DFT results

Crystal; Symmetry; System; Functional; Result
Heusler Fe2TiGa; -; -; DFT-r2SCAN; "maximum magnetic moment on an individual atom 2.56 Bohr magnetons; saturation magnetic polarisation Js 0.81 T; spin polarization ratio at the Fermi energy (absolute value) 67 %"
Zr3TaC4; Pm-3m, cubic; -; DFT-r2SCAN; "crystal density 8.35 g/cm³; ΔE vs. competing phases 26 meV per atom; cohesive energy 7.87 eV per atom; N(EF) 0.20 per eV per atom"
Mg3GaN; Pm-3m, cubic; -; DFT-HSE06; calculated VBM–CBM gap 0.00 eV
chalcopyrite BeSiSb2; -; -; strained cells' levels (r2SCAN, without spin-orbit coupling); deformation potential constant E1 for electrons 1.6 eV
NdFe4Co; P-6m2, hexagonal; -; r2SCAN+DMFT at 600 K with a fixed double counting; "sensitivity of the electrical resistivity to a factor-of-ten decrease in the assumed scattering rate 9 %; DMFT power factor in the paramagnetic state at 600 K 0.0 μW/(cm K²); κe(600 K) from paramagnetic DMFT 15.5 W/mK"
Co2CuGe2; Pmma, orthorhombic; -; DFT-r2SCAN; "maximum magnetic moment on an individual atom 0.76 Bohr magnetons; saturation magnetic polarisation Js 0.16 T; spin polarization ratio at the Fermi energy (absolute value) 0.00 %; E(lowest non-FM order) − E(FM) 8 meV per magnetic atom"
Sm2MgCu2; P4/mbm, tetragonal; -; isotropic Eliashberg theory in r2SCAN; superconducting critical temperature Tc (isotropic Migdal–Eliashberg, r2SCAN, with any spin–orbit coupling correction) 1.6 K
Fe5GeB2; I4/mcm, tetragonal; (102) face; r2SCAN+rVV10; surface energy per unit area 2.39 J/m2
NdPd3Se4; Pm-3n, cubic; (111) face; DFT-r2SCAN; electron work function 4.63 eV
Zr2Ir; I4/mcm, tetragonal; -; DFT-r2SCAN; average volume per atom 20.4 A^3/atom
Sc3IrAl3Ge2; P-62m, hexagonal; (11-21) face; DFT-r2SCAN; surface energy per unit area 1.55 J/m2
RbTl2Sn2; I4/mmm; (103) surface; r2SCAN+rVV10; electron work function 3.69 eV
Tm2Ta3Ge4; P21/c; -; r2SCAN, from the optical spectrum; intraband plasma frequency 2.68 eV
dihafnium selenide (Hf2Se); Pnnm, orthorhombic; -; DFT-r2SCAN; average volume per atom 19.5 A^3/atom
Mo6ZnSi; Pm-3, cubic; -; DFT-r2SCAN; "crystal density 9.42 g/cm³; ΔE vs. competing phases 3 meV per atom; cohesive energy 5.16 eV per atom; N(EF) 0.40 per eV per atom"
LiSr2Ge3; Fmmm, orthorhombic; -; r2SCAN+rVV10; net magnetic moment μ 0.00 μ_B/atom